Computed values

bcc Mo(110) with one adsorbed Mo atom per cell, surface unit cell of area 112 Å² by r2SCAN → average bond distance from added molybdenum atoms to neighbouring substrate molybdenum atoms 2.59 angstrom